DFT results

Compound; Symmetry; System; Functional; Remark; Result
silver cobaltite (AgCoO₂); R-3m; (11-20)-oriented surface, 8.5 Å thick film; PET-MAD-S 1.6 (machine-learned potential); -; γ_surf 1.70 J/m^2
YAuH2O4; Pm; -; PBE; -; "mean interatomic distance between yttrium and its 6 nearest neighbouring atoms 2.316 Å; mean interatomic distance between gold and its 6 nearest neighbouring atoms 2.247 Å"
Pb₄SeS₃; Pm-3m; -; SevenNet-0 (machine-learned potential); -; mean atomic volume 27.8 Å3/atom
SiGe₃O₈; C2; -; revPBE+D3(BJ); -; calculated E_g 3.72 eV
GaAlAs₂; Cm; neutral arsenic monovacancy (site 4 of 4), 36-atom supercell; optB88-vdW; doubtful; "total magnetic moment per cell 0.480 Bohr magnetons; highest spin magnetic moment among all atomic sites 0.068 Bohr magnetons"
CoCu; P-6m2; -; PBE; -; net magnetization 0.79 Bohr magnetons per atom
CuAu2; C2/c; -; PET-MAD-S 1.6 (machine-learned potential); -; mean atomic volume 15.9 Å3/atom
Ti₃ZrO₈; I-42m; -; PBE; -; "crystal density 4.755 g/cc; average nearest-neighbor distance ⟨d_NN⟩ 1.903 Å; cell parameter a 4.882 Å; cell parameter along the c axis 10.63 Å; mean interatomic distance between zirconium and its 4 nearest neighbouring atoms 2.075 Å; mean interatomic distance between titanium and its 4 nearest neighbouring atoms 1.898 Å"
CuTi₂; I4/mmm; (100)-oriented surface, 7.2 Å thick film; PET-OMat-S (machine-learned potential); -; γ_surf 2.04 J/m^2
Hg₂SnCdTeS₃; I4/mmm; -; PBEsol; -; "crystal density 7.796 g/cc; average nearest-neighbor distance ⟨d_NN⟩ 2.761 Å; cell parameter a 5.650 Å; cell parameter along the c axis 22.85 Å; mean interatomic distance between tellurium and its 6 nearest neighbouring atoms 2.884 Å; mean interatomic distance between sulfur and its 6 nearest neighbouring atoms 2.823 Å"
strontium tin oxide (SrSnO₃); R-3; aluminum dopant on a tin site, 1 out of 6; PBEsol; -; "total magnetic moment per cell 1 Bohr magnetons; highest spin magnetic moment among all atomic sites 0.143 Bohr magnetons"
Sn₄S₆TeSe; Cm; -; PBE; -; mixing energy relative to Sn₂S₃Se and Sn₂S₃Te in the Ima2 structure 0.263 meV per atom